Simulation summary

Zn₅STe₄ [I4̄]
functional: DFT (PBEsol)
onset of strong absorption (10 per μm): 2.487 eV
reflectance at 589 nm: 30.78 %
refractive index at 589 nm: 3.479
extinction coefficient at 589 nm: 0.212
refractive index at 193 nm: 1.402
extinction coefficient at 193 nm: 2.492

Zn₂PbCs₂S₄ [C2/m], -0.8% biaxial strain in the (001) plane
functional: revPBE0
onset of strong absorption (10 per μm): 4.489 eV
reflectance at 589 nm: 15.43 %
refractive index at 589 nm: 2.294
extinction coefficient at 589 nm: 0.000
refractive index at 193 nm: 2.319
extinction coefficient at 193 nm: 1.522

orthorhombic CaZrO3 [Pnma], +0.8% uniaxial strain along [010]
functional: hybrid DFT (HSE06)
onset of strong absorption (10 per μm): 5.910 eV
reflectance at 589 nm: 11.28 %
refractive index at 589 nm: 2.011
extinction coefficient at 589 nm: 0.000
refractive index at 193 nm: 2.798
extinction coefficient at 193 nm: 0.466
experiment: unstrained CaZrO3 (orthorhombic perovskite, Pnma): refractive index 2.05 (at 589 nm, least principal value)

RuLaSr₂O₆ [P1̄]
functional: DFT (r2SCAN)
onset of strong absorption (10 per μm): 2.485 eV
reflectance at 589 nm: 21.72 %
refractive index at 589 nm: 2.744
extinction coefficient at 589 nm: 0.055
refractive index at 193 nm: 2.227
extinction coefficient at 193 nm: 0.983

ZnMg₃CsPAs₂ [Pmm2], -1.5% biaxial strain in the (010) plane, other dimensions held
functional: SCAN0
onset of strong absorption (10 per μm): 3.754 eV
reflectance at 589 nm: 21.02 %
refractive index at 589 nm: 2.693
extinction coefficient at 589 nm: 0.000
refractive index at 193 nm: 2.029
extinction coefficient at 193 nm: 2.510

SeO₂ [Pmc2₁], +1% biaxial strain in the (010) plane
functional: DSH
onset of strong absorption (10 per μm): 6.970 eV
reflectance at 589 nm: 9.666 %
refractive index at 589 nm: 1.902
extinction coefficient at 589 nm: 0.000
refractive index at 193 nm: 2.438
extinction coefficient at 193 nm: 0.000
experiment: unstrained SeO2 (P42/mbc): refractive index 1.76 (at 589 nm)

HgZnMg₄As₄ [P3m1], -4.5% uniaxial strain along [0001]
functional: TPSS
onset of strong absorption (10 per μm): 1.381 eV
reflectance at 589 nm: 43.14 %
refractive index at 589 nm: 4.397
extinction coefficient at 589 nm: 1.343
refractive index at 193 nm: 0.918
extinction coefficient at 193 nm: 2.425

NbCuO₃ [P2₁/c], -1% biaxial strain in the (001) plane
functional: DFT (r2SCAN)
onset of strong absorption (10 per μm): 1.589 eV
reflectance at 589 nm: 32.99 %
refractive index at 589 nm: 3.057
extinction coefficient at 589 nm: 1.337
refractive index at 193 nm: 2.127
extinction coefficient at 193 nm: 1.409

Ga4P3As [I-42m], on the lattice of Ga4P3Sb
functional: DFT (r2SCAN)
onset of strong absorption (10 per μm): 2.486 eV
reflectance at 589 nm: 34.42 %
refractive index at 589 nm: 3.826
extinction coefficient at 589 nm: 0.215
refractive index at 193 nm: 1.433
extinction coefficient at 193 nm: 2.800

Sn₂SeTe [Cm]
functional: rev-vdW-DF2
onset of strong absorption (10 per μm): 0.969 eV
reflectance at 589 nm: 59.15 %
refractive index at 589 nm: 4.449
extinction coefficient at 589 nm: 3.725
refractive index at 193 nm: 0.955
extinction coefficient at 193 nm: 1.791

VRbBr₆ [F4̄3m]
functional: DFT (PBEsol)
onset of strong absorption (10 per μm): 0.724 eV
reflectance at 589 nm: 5.800 %
refractive index at 589 nm: 1.605
extinction coefficient at 589 nm: 0.172
refractive index at 193 nm: 1.786
extinction coefficient at 193 nm: 0.128

MgSn₂O₃ [Pmn2₁], +2% biaxial strain in the (001) plane
functional: DFT (PBEsol)
onset of strong absorption (10 per μm): 1.491 eV
reflectance at 589 nm: 28.27 %
extinction coefficient at 589 nm: 0.781
refractive index at 193 nm: 1.545
extinction coefficient at 193 nm: 1.100

Ag2MnWO6 [R3]
functional: DFT (PBEsol)
onset of strong absorption (10 per μm): 1.682 eV
reflectance at 589 nm: 36.09 %
refractive index at 589 nm: 3.401
extinction coefficient at 589 nm: 1.386
refractive index at 193 nm: 1.587
extinction coefficient at 193 nm: 1.092

PbBi₂SrO₆ [R3]
functional: DD-r2SCANH
onset of strong absorption (10 per μm): 3.434 eV
reflectance at 589 nm: 16.03 %
refractive index at 589 nm: 2.335
extinction coefficient at 589 nm: 0.000
refractive index at 193 nm: 2.486
extinction coefficient at 193 nm: 1.251

RuO4 [C2/c], +0.75% uniaxial strain along [100]
functional: HSE06+D3(BJ)
onset of strong absorption (10 per μm): 3.680 eV
reflectance at 589 nm: 18.12 %
refractive index at 589 nm: 2.482
extinction coefficient at 589 nm: 0.000
refractive index at 193 nm: 2.812
extinction coefficient at 193 nm: 1.345

AgSr₂O₂I [R3̄m]
functional: DFT (r2SCAN)
onset of strong absorption (10 per μm): 3.514 eV
reflectance at 589 nm: 13.00 %
refractive index at 589 nm: 2.128
extinction coefficient at 589 nm: 0.000
refractive index at 193 nm: 2.317
extinction coefficient at 193 nm: 0.941